CuNiYZn (space group R3m, rhombohedral)
functional: PBEsol
atomic volume: 16.4 Å³/atom

Co₄Ni (space group Immm, orthorhombic)
functional: HSE06
remark: doubtful: the cell isn't fully relaxed
atomic volume: 11.6 Å³/atom

Br₅CsLi₃Rb (space group Cm, monoclinic)
functional: WC
atomic volume: 29.3 Å³/atom

CaGeRh₃Sn (space group P6̄m2, hexagonal)
functional: rev-vdW-DF2
atomic volume: 18.5 Å³/atom

Al₂As₃B (space group P3m1, trigonal), +2% isotropic strain within the (0001) plane
functional: r2SCAN
atomic volume: 20.5 Å³/atom

Ir₂SrZn (space group R3̄m, rhombohedral)
functional: SevenNet-l3i5 (machine-learned potential)
atomic volume: 22.6 Å³/atom

CTe₂ (space group Pa3̄, cubic), under 3 GPa pressure
functional: r2SCAN+D3(BJ)
atomic volume: 29.1 Å³/atom

AlTa₅ (space group Cmmm, orthorhombic)
functional: TM
atomic volume: 17.5 Å³/atom